When the band of the Si-O stretch of OH bonded to Si (mixed with the motion of the slab's own bonds; one mode per cell) at the reacting site before the step O-HfCl3* + H → O-HfCl2* + HCl (earlier: HfCl4 binds at O-H and loses Cl as HCl) on α-cristobalite SiO2(101) surface with 4.9 single silanol groups per nm² (1.6 nm² cell) is calculated with DFT-PBEsol (remark: not checked against measurements), the infrared intensity (per cell, field normal to the surface) is 17 km/mol.